DFT (PBE) gives neutral lithium in an interstitial position in Sn3GeSi2N8 in #6 (28-site supercell) a calculated widest gap near the Fermi level of 0.909 eV and a calculated gap between filled and empty levels of 0.000 eV.
Measurements on In (I4/mmm) find a mean surface energy of 0.674 J/m² (high temperature, near melting point). DFT (PBE) predicts that the (101) surface of In in I4/mmm (11.1 Å film) has a surface energy of 0.30 J/m2.
DFT-LDA gives SnSi4Ge2C3 in #44 (remark: doubtful: it includes the strain energy of another functional's geometry) a formation energy of 0.34 eV/atom.
TPSS gives a neutral S vacancy (site 3 of 3) in Pb4SnS5 in Immm (30-atom cell, from the pure elements) (remark: doubtful: it includes the strain energy of another functional's geometry) a formation energy of 2.12 eV.
GFN1-xTB (tight binding) predicts that HfZrTi6O16 in Pmmm has a volume of 9.7 Å³/atom.
rSCAN predicts that aluminum-site indium in GaAlPAs in #160 (1 in every 7 substituted) (remark: doubtful: it includes the strain energy of another functional's geometry) has a substitution energy of 0.84 eV.
r2SCAN meta-GGA gives In3Al2P3As2 in #8 a calculated widest gap near the Fermi level of 1.489 eV and a calculated gap between filled and empty levels of 1.489 eV.
PET-OMAD-S (machine-learned potential) gives ordered Hf0.5Zr0.5N in #123 an elastic constant C44 of 106.2 GPa, a Poisson's ratio (Hill average) of 0.260, a longitudinal speed of sound in a polycrystal of 6.483 km/s, a transverse speed of sound in a polycrystal of 3.691 km/s and an elastic Debye temperature of 540.0 K.
DFT (PBE) predicts that the Mg4S2SeTe (11-20) surface in #156 (thickness t = 8.4 Å) (remark: doubtful: it includes the strain energy of another functional's geometry) has a surface energy of 0.39 J/m2.
r2SCAN meta-GGA predicts that a neutral Si vacancy in α-ThSi2-type LaSi2 in I41/amd (30-atom cell) has a mean outward shift of the defect site's first shell of neighbours of -0.082 Å and a largest shift of a host atom of 0.093 Å.
HSE06@PBE gives Sb2SSeTe in #160 a calculated widest gap near the Fermi level of 0.280 eV and a calculated gap between filled and empty levels of 0.280 eV.
PET-OMat-S+D3(BJ) (machine-learned potential) predicts that a neutral selenium vacancy (site 2 of 2) in In3GaSe2S2 in #156 (supercell size: 32 atoms, reference: pure elements) has a formation energy of 2.00 eV.
r2SCAN meta-GGA gives tellurium-site iodine in KLiTe in #129 (-1% (001) epitaxial strain, dopant fraction 1/8) (remark: doubtful: it includes the strain energy of another functional's geometry) a substitution energy of 1.72 eV.
r2SCAN meta-GGA predicts that Mg3ZnS3Se in #25 has a volume of 22.6 Å³/atom.
DFT (PBEsol) predicts that In2AlGaO6 in #146 has a volume of 11.3 Å³/atom.
DFT (PBEsol) gives Ge substituting for Si (site 1 of 2) in La2Pt3AuSi4 in C2 (1 in 12) a density of states within about 0.4 eV of the Fermi level of 0.412 states/eV per atom.
Experimentally, bulk LiNbO3 (R3c) has a band gap of 4.0 eV (approximate). DFT (PBE) predicts that the ferroelectric LN (11-20) surface (thickness t = 5.2 Å) has a calculated band gap of 3.55 eV.
optB88-vdW predicts that La4CrWO12 in #38 (remark: doubtful) has an electron effective mass of 2.36 m_e.
SevenNet-l3i5 (machine-learned potential) predicts that MnFeNi in #156 (remark: without LO-TO splitting) has a highest zone-center phonon of 411 cm-1.
PBE+D3(BJ) gives a two-dimensional crystal of ordered Sb2S1.5Se1.5 in #10 (thickness of 2 layers) a mean distance to the nearest neighbour of 2.724 Å, a height between the outermost atoms of 16.53 Å and a mean spacing of the layers of 9.549 Å.
DFT (PBEsol) gives ruthenium-site gallium in Sr2RuSnO6 in #87 (1 in every 4 substituted) a net spin moment of the cell of 7 μB and a largest spin moment on one atom of 1.190 μB.
r2SCAN+rVV10 predicts that Mn2P2As3Cl3 in #157 has a density of states within about 0.4 eV of the Fermi level of 0.141 states/eV per atom, a spin polarisation near the Fermi level of 27.10 % and a largest spin moment on one atom of 4.220 μB.
PET-OMat-S (machine-learned potential) predicts that IrNiSi in #189 has an elastic constant C44 of 109.6 GPa, a highest zone-centre vibration of the computed cell of 418.0 cm⁻¹, a Poisson's ratio (Hill average) of 0.357, a longitudinal speed of sound in a polycrystal of 5.217 km/s, a transverse speed of sound in a polycrystal of 2.461 km/s and an elastic Debye temperature of 356.2 K.
r2SCAN meta-GGA gives SnGeSiN4 in P21/m a lattice constant a of 8.094 Å, a lattice constant b of 3.119 Å, a lattice constant c of 8.196 Å and a β of the conventional cell of 118.7 °.